Calculated properties

When Co8Al [#139] (AFM, alternating (001) planes) is calculated with mBEEF, the electronic density of states near the Fermi level (within about 0.4 eV) is 1.248 states/eV per atom and the highest spin magnetic moment among all atomic sites is 1.283 Bohr magnetons. We ran DFT-LDA on AuNi2Sn3 [#194] and found that its electronic density of states near the Fermi level (within about 0.4 eV) is 0.461 states/eV per atom. We ran hybrid DFT (HSE06) on ScV2B6 [#191] (P6/mmm site ordering, fraction of unlike pairs = 42%) and found that its electronic density of states near the Fermi level (within about 0.4 eV) is 0.224 states/eV per atom. When SnPt4S4Se6 [P3m1] is calculated with rev-vdW-DF2, the electronic density of states near the Fermi level (within about 0.4 eV) is 0.222 states/eV per atom. When Zr5MnSb3 [#193] (treated as non-magnetic) is calculated with MS-B86bl, the electronic density of states near the Fermi level (within about 0.4 eV) is 0.745 states/eV per atom. We ran SOGGA on WNb3S7Te [Pm] and found that its electronic density of states near the Fermi level (within about 0.4 eV) is 0.603 states/eV per atom. We ran r2SCAN-L on InGa2Sb3As6 [#156] and found that its electronic density of states near the Fermi level (within about 0.4 eV) is 0.319 states/eV per atom. We ran DFT (PBEsol) on Zr3PdSi3 [#12] (+3% isotropic strain within the (001) plane) and found that its electronic density of states near the Fermi level (within about 0.4 eV) is 0.468 states/eV per atom, its strain energy per atom is 26.59 meV/atom and its average in-plane normal stress (+ tensile, − compressive) is 8.006 GPa. When Ag2Cu5 [#15] is calculated with DFT (PBEsol), the electronic density of states near the Fermi level (within about 0.4 eV) is 0.309 states/eV per atom. When Ba2Cu2BiAs [#187] (at 0.5 GPa) is calculated with MGGAC, the electronic density of states near the Fermi level (within about 0.4 eV) is 0.174 states/eV per atom. When Ga3B2SbN3As3 [P31m] is calculated with DFT-LDA, the electronic density of states near the Fermi level (within about 0.4 eV) is 0.217 states/eV per atom. When MgWSe4 [P2/c] is calculated with DFT (PBEsol), the electronic density of states near the Fermi level (within about 0.4 eV) is 0.308 states/eV per atom. We ran mBEEF on Sn6Ge5Si [#156] and found that its electronic density of states near the Fermi level (within about 0.4 eV) is 0.147 states/eV per atom. We ran hybrid DFT (HSE06) on TiSn3S7Te [#156] and found that its electronic density of states near the Fermi level (within about 0.4 eV) is 0.183 states/eV per atom. We ran DFT (PBEsol) on NpSi3 [#123] and found that its electronic density of states near the Fermi level (within about 0.4 eV) is 1.141 states/eV per atom and its highest spin magnetic moment among all atomic sites is 2.251 Bohr magnetons. We ran SOGGA on Ti3Pd13 [#187] (cell parameters taken from Ti3Ni13) and found that its electronic density of states near the Fermi level (within about 0.4 eV) is 0.644 states/eV per atom. We ran DFT (PBEsol) on Pd6CoSi7 [#123] (cell parameters taken from Ni6CoSi7) and found that its electronic density of states near the Fermi level (within about 0.4 eV) is 0.294 states/eV per atom. We ran DFT-LDA on Sb3Ga3N5As [#156] (+1% isotropic strain within the (0001) plane) and found that its electronic density of states near the Fermi level (within about 0.4 eV) is 0.240 states/eV per atom. We ran TPSS on Ga2PAs [P-3m1] (on the lattice of Al2PAs) and found that its electronic density of states near the Fermi level (within about 0.4 eV) is 0.341 states/eV per atom. When TaHf7N4 [P3m1] (+0.8% biaxial strain in the (0001) plane) is calculated with AM05, the electronic density of states near the Fermi level (within about 0.4 eV) is 0.594 states/eV per atom. When Sc8AsP3Se4 [#166] is calculated with vdW-DF-cx, the electronic density of states near the Fermi level (within about 0.4 eV) is 0.406 states/eV per atom. When Zr3TaSb2As2 [#187] is calculated with rMS-RPBEl, the electronic density of states near the Fermi level (within about 0.4 eV) is 0.401 states/eV per atom. When Mg2Pt9Ir [#123] is calculated with vdW-DF2, the electronic density of states near the Fermi level (within about 0.4 eV) is 0.978 states/eV per atom. We ran DFT-LDA on Sr2Ca2Si3GeN4 [Pm] and found that its electronic density of states near the Fermi level (within about 0.4 eV) is 0.195 states/eV per atom. When Ni6Cu5Al [#71] (+2% [010] uniaxial strain, lateral dimensions fixed) is calculated with EV93, the electronic density of states near the Fermi level (within about 0.4 eV) is 1.141 states/eV per atom. When Pt4CoNi [#129] (+3% shear deformation between [110] and [001]) is calculated with DFT (PBEsol), the electronic density of states near the Fermi level (within about 0.4 eV) is 1.221 states/eV per atom, the electron spin polarization in an energy window around E_F is -35.30 %, the highest spin magnetic moment among all atomic sites is 2.010 Bohr magnetons, the strain energy per atom is 5.060 meV/atom and the τ is 3.936 GPa. We ran DFT-LDA on ReMo3SSe7 [#156] and found that its electronic density of states near the Fermi level (within about 0.4 eV) is 0.354 states/eV per atom, its electron spin polarization in an energy window around E_F is 2.62 % and its highest spin magnetic moment among all atomic sites is 0.083 Bohr magnetons. We ran vdW-DF3-opt2 on Hf3TaSiGe [C2] and found that its electronic density of states near the Fermi level (within about 0.4 eV) is 0.420 states/eV per atom. We ran MS-B86bl on Ti2PtAl3 [#194] and found that its electronic density of states near the Fermi level (within about 0.4 eV) is 0.619 states/eV per atom, its electron spin polarization in an energy window around E_F is -13.99 % and its highest spin magnetic moment among all atomic sites is 0.794 Bohr magnetons. When CsTlTcFCl5 [#44] is calculated with hybrid DFT (HSE06) (remark: doubtful: the run may have ended in a false, metastable or unconverged electronic or spin state), the electronic density of states near the Fermi level (within about 0.4 eV) is 0.343 states/eV per atom. When Ru5Co7 [#156] is calculated with DFT (PBEsol), the electronic density of states near the Fermi level (within about 0.4 eV) is 1.073 states/eV per atom, the electron spin polarization in an energy window around E_F is -19.47 % and the highest spin magnetic moment among all atomic sites is 1.761 Bohr magnetons. When Ni2Cu4Al9 [#164] is calculated with DFT (PBEsol), the electronic density of states near the Fermi level (within about 0.4 eV) is 0.238 states/eV per atom.